Q: What does PET-MAD-S 1.6 (machine-learned potential) give for ZrNbMo2SiGe (space group P21) ((2,2) superlattice)?
A: The volume is 16.5 Å³/atom.